Calculated properties

With PBEsol at r²SCAN's lattice, we obtain for the (Au_{Si}–H_{i}) defect complex in Si-I (charge -2, C3v symmetry, local vibrational mode: the only one, mainly a stretch of Au-H) a harmonic vibrational frequency (64-site supercell, single k-point) of 1792 1/cm.